DFT results

(001)-oriented TlZn₂AuTe₄ surface (#121) by r²SCAN => surface energy σ 0.26 J/m²
(212̄)-oriented Ba₂CdTe₄ surface (#7) by r2SCAN+rVV10 => surface energy σ 0.49 J/m²